Computed values

* a-InGaZnO$_{4}$ (6.9 OH/nm²), reaction O-H* + BCl3 → O-BCl2* + HCl (first ligand exchange), 1.16 nm² cell: rev-vdW-DF2//r2SCAN+rVV10 (remark: not checked against measurements; one patch of a glass that a learned potential made) net energy change from isolated reactants to isolated products at the most favorable site examined -1.17 eV
* gas-phase transition state [HfCl$_{4}$···B(OH)(OSiH$_{3}$)$_{2}$]‡ leading to Hf(OB(OSiH$_{3}$)$_{2}$)Cl$_{3}$ + HCl, singlet path; second reactant: a molecular model of boron's hydroxyl; surface modeled: silica: ωB97X-D3(BJ) (remark: another of the model's groups binds in the highest saddle, which may lie too low) unsigned imaginary frequency ν$_{i}$ 563 cm^-1, additional inter-reactant Hf–O bond distance 2.33 Å, Mayer bond order of the additional Hf–O bond between the two reactants 0.29, total Hirshfeld charge of the reactant 1 fragment -0.05 e